## Zr2TiAu (P4/mmm)
HISS results
elastic constant C13: 102.7 GPa
elastic constant C33: 182.8 GPa
elastic constant C44: 78.63 GPa
Poisson's ratio (Hill average): 0.287
longitudinal speed of sound in a polycrystal: 4.846 km/s
transverse speed of sound in a polycrystal: 2.648 km/s

## KScTe2 (P63/mmc)
HSEsol results
elastic constant C13: 19.56 GPa
elastic constant C33: 59.99 GPa
elastic constant C44: 20.16 GPa
Poisson's ratio (Hill average): 0.250
longitudinal speed of sound in a polycrystal: 3.719 km/s
transverse speed of sound in a polycrystal: 2.147 km/s

## AgRuAu2 (I-4m2)
hybrid DFT (HSE06) results
elastic constant C13: 124.7 GPa
elastic constant C33: 164.5 GPa
elastic constant C44: 61.07 GPa
largest spin moment on one atom: 2.433 μB
Poisson's ratio (Hill average): 0.395
longitudinal speed of sound in a polycrystal: 3.503 km/s

## Al2SiS (I-42d)
DFT (LDA) results
elastic constant C13: 54.68 GPa
elastic constant C33: 107.2 GPa
elastic constant C44: 44.72 GPa
Poisson's ratio (Hill average): 0.292
longitudinal speed of sound in a polycrystal: 7.243 km/s
transverse speed of sound in a polycrystal: 3.925 km/s

## Rb2CdO2 (I4/mmm)
DFT (PBEsol) results
elastic constant C13: 22.20 GPa
elastic constant C33: 77.83 GPa
elastic constant C44: 8.15 GPa
Poisson's ratio (Hill average): 0.315
longitudinal speed of sound in a polycrystal: 3.177 km/s
transverse speed of sound in a polycrystal: 1.651 km/s

## HfV3S3Se5 (P3m1)
rVV10 results
elastic constant C13: 15.89 GPa
elastic constant C33: 45.54 GPa
elastic constant C44: 13.29 GPa
largest spin moment on one atom: 1.143 μB
Poisson's ratio (Hill average): 0.256

## Rb2BeO2 (I4/mmm)
DFT (PBEsol) results
elastic constant C13: 21.55 GPa
elastic constant C33: 72.16 GPa
elastic constant C44: 5.22 GPa
Poisson's ratio (Hill average): 0.344
longitudinal speed of sound in a polycrystal: 3.640 km/s
transverse speed of sound in a polycrystal: 1.777 km/s

## AgMg2GaO4 (I-42m)
DFT (PBEsol) results
elastic constant C13: 106.3 GPa
elastic constant C33: 126.1 GPa
elastic constant C44: 49.84 GPa
Poisson's ratio (Hill average): 0.368
longitudinal speed of sound in a polycrystal: 5.881 km/s
transverse speed of sound in a polycrystal: 2.688 km/s

## HfTaNb (I4mm)
hybrid DFT (HSE06) results
elastic constant C13: 108.7 GPa
elastic constant C33: 226.8 GPa
elastic constant C44: 45.92 GPa
Poisson's ratio (Hill average): 0.327
longitudinal speed of sound in a polycrystal: 4.101 km/s
transverse speed of sound in a polycrystal: 2.078 km/s

## ordered Ba0.8Ca0.2S (I4/mmm)
DFT (PBEsol) results
elastic constant C13: 18.06 GPa
elastic constant C33: 107.0 GPa
elastic constant C44: 19.29 GPa
Poisson's ratio (Hill average): 0.261
longitudinal speed of sound in a polycrystal: 4.500 km/s
transverse speed of sound in a polycrystal: 2.558 km/s

## WCuNi2 (I-4m2)
DFT (PBEsol) results
elastic constant C13: 222.9 GPa
elastic constant C33: 312.4 GPa
elastic constant C44: 137.1 GPa
Drude plasma energy (mean over directions): 3.731 eV
Drude plasma energy (in the basal plane): 4.373 eV
Drude plasma energy (along c): 1.872 eV

## B7N2P4As (R3m)
DFT (PBEsol) results
elastic constant C13: 61.73 GPa
elastic constant C33: 494.4 GPa
elastic constant C44: 142.2 GPa
Poisson's ratio (Hill average): 0.217
Vickers hardness (empirical estimate): 19.61 GPa
longitudinal speed of sound in a polycrystal: 10.13 km/s

## TaCuZn2 (P4/mmm)
hybrid DFT (HSE06) results
elastic constant C13: 102.8 GPa
elastic constant C33: 161.7 GPa
elastic constant C44: 107.3 GPa
Poisson's ratio (Hill average): 0.283
longitudinal speed of sound in a polycrystal: 4.575 km/s
transverse speed of sound in a polycrystal: 2.515 km/s

## NaIrS2 (P-3m1)
GAM results
elastic constant C13: 31.73 GPa
elastic constant C33: 91.42 GPa
elastic constant C44: 22.91 GPa
Poisson's ratio (Hill average): 0.266
longitudinal speed of sound in a polycrystal: 4.354 km/s
transverse speed of sound in a polycrystal: 2.459 km/s

## LuTaC2 (R-3m)
DFT (PBEsol) results
elastic constant C13: 126.2 GPa
elastic constant C33: 438.3 GPa
elastic constant C44: 189.7 GPa
Drude plasma energy (mean over directions): 3.368 eV
Drude plasma energy (in the basal plane): 3.295 eV
Drude plasma energy (along c): 3.510 eV

## KBO2 (I-42d)
DFT (PBEsol) results
elastic constant C13: 103.7 GPa
elastic constant C33: 219.5 GPa
elastic constant C44: 36.89 GPa
Poisson's ratio (Hill average): 0.323
longitudinal speed of sound in a polycrystal: 8.301 km/s
transverse speed of sound in a polycrystal: 4.242 km/s